compound	symmetry	case	method	mean atomic volume [A^3/atom]
SnGe	P6_3mc	-	DFT (PBEsol)	28.5
In3P2As	I-4m2	-	DFT (PBEsol)	26.2
CdInBiTe	R3m	-	HSE06 hybrid DFT	37.0
Ni5Cu2Au2	Immm	+2% biaxial strain in the (001) plane	EAM (force field)	12.7
Mo3NbSe8	P-6m2	-	rev-vdW-DF2	20.7
HfPdHg2	P4/mmm	-	r2SCAN meta-GGA	19.4
Ga4Al3As3Sb4	R3m	-	r2SCAN meta-GGA	26.5
TaWSSe3	P-3m1	-	r2SCAN+D3(BJ)	20.6
Ga7AlSe5S3	P3m1	biaxially strained by +0.75% in the (0001) plane	rev-vdW-DF2	24.0
Zr12In2BiSb	Fm-3	-	r2SCAN meta-GGA	22.6
HgGaCl4	P-1	at 1 GPa	r2SCAN+D3(BJ)	25.1
TaGaO2	R-3m	-	DFT (PBEsol)	12.8
CoPt6Mn5	Cmmm	-	PET-OMat-S (machine-learned potential)	14.6
LaIrGa2	Cmcm	-	PET-MAD-S 1.6 (machine-learned potential)	20.9
Mo3S4Se2	Cm	-	r2SCAN+D3(BJ)	18.7
Ni5Sn	Cmmm	biaxially strained by +3% in the (001) plane	r2SCAN meta-GGA	12.1